Simulation summary

solid W(C2HF6P)(CO)5 (C2HF6P has SMILES FC(F)(F)PC(F)(F)F), molecular crystal, space group P-1, 2 formula units per primitive cell; PBE0-D4//rev-vdW-DF2 (remark: the same calculation in rev-vdW-DF2 missed its lab check on differences between like compounds); electronic energy change on sublimation (no vibrational terms) 88.2 kJ mol⁻¹; enthalpy of sublimation at 298 K 82.7 kJ mol⁻¹; ΔE<sub>disp</sub> (D4 part of the static sublimation energy) 92.6 kJ mol⁻¹
solid Zr(C5Me5)(BH4)2Cl, molecular solid, space group: P21/c, formula units per primitive cell: 4; rev-vdW-DF2 (remark: this method missed its lab check on differences between like compounds; this functional's sublimation energies depend on the pseudopotentials); electronic energy change on sublimation (no vibrational terms) 111.3 kJ mol⁻¹; heat of sublimation at 298 K (approximated as static energy − 2RT) 106.3 kJ mol⁻¹; rigid-molecule static sublimation energy (in-crystal molecular geometry) 113.4 kJ mol⁻¹; intramolecular energy change on going from the crystal conformation to the relaxed gas-phase conformation -2.1 kJ mol⁻¹